DFT results

PET-MAD-S 1.6+D3(BJ) (machine-learned potential) gives SrGa2H6 (R3m) (remark: without LO-TO splitting) a highest-frequency Γ mode without LO–TO splitting of 1888 cm⁻¹. MACE-MPA-0 (machine-learned potential) predicts that Sn4Ge3Si3 (Imm2) (remark: without LO-TO splitting) has a highest-frequency Γ mode without LO–TO splitting of 367 cm⁻¹. hybrid DFT (HSE06) gives KGaSnS4 (I-4) (remark: without LO-TO splitting) a highest-frequency Γ mode without LO–TO splitting of 375 cm⁻¹. PET-OMAD-S (machine-learned potential) predicts that CdPb4S5 (Immm) (remark: without LO-TO splitting) has a highest-frequency Γ mode without LO–TO splitting of 233 cm⁻¹. SCC-DFTB (tight binding) gives elemental silicon-III ((110) plane strained biaxially by +1.5%) (remark: without LO-TO splitting) a highest-frequency Γ mode without LO–TO splitting of 458 cm⁻¹. Experiment gives unstrained Si (diamond, Fd-3m) a highest zone-centre phonon of 519.5 cm⁻¹ (Raman). DFT (r2SCAN) gives Rb2K2BeAsP (R3m) (uniaxial strain ε = -1% along [11-20]) (remark: without LO-TO splitting) a highest-frequency Γ mode without LO–TO splitting of 838 cm⁻¹. DFT (PBEsol) predicts that Ca6Se3O2 (C2/m) (remark: without LO-TO splitting) has a highest-frequency Γ mode without LO–TO splitting of 302 cm⁻¹. BEEF-vdW gives MgScNO (Pmma) (remark: without LO-TO splitting) a highest-frequency Γ mode without LO–TO splitting of 572 cm⁻¹. hybrid DFT (HSE06) gives NaYW2O8 (I-4) (remark: without LO-TO splitting) a highest-frequency Γ mode without LO–TO splitting of 947 cm⁻¹. DFT (PBEsol) gives Na2Rh (Fm-3m) (at 3 GPa) (remark: doubtful; without LO-TO splitting) a highest-frequency Γ mode without LO–TO splitting of 196 cm⁻¹. hybrid DFT (HSE06) gives SnSi3Ge4 (P3m1) (pressurized to 1 GPa) (remark: without LO-TO splitting) a highest-frequency Γ mode without LO–TO splitting of 473 cm⁻¹. DFT (r2SCAN) predicts that TaAl3 (Pm-3m) (remark: without LO-TO splitting) has a highest-frequency Γ mode without LO–TO splitting of 346 cm⁻¹. DFT (r2SCAN) predicts that Cs2NaAlH6 (Fm-3m) (remark: without LO-TO splitting) has a highest-frequency Γ mode without LO–TO splitting of 1435 cm⁻¹. rev-vdW-DF2 predicts that GeS (P3m1) (+2% biaxial strain in the (0001) plane) (remark: without LO-TO splitting) has a highest-frequency Γ mode without LO–TO splitting of 325 cm⁻¹. PET-MAD-S 1.6 (machine-learned potential) predicts that In3B2As4Sb (R3m) (remark: without LO-TO splitting) has a highest-frequency Γ mode without LO–TO splitting of 648 cm⁻¹. PET-OMAD-S (machine-learned potential) predicts that BeCu2SnTe4 (I-42m) (remark: without LO-TO splitting) has a highest-frequency Γ mode without LO–TO splitting of 471 cm⁻¹.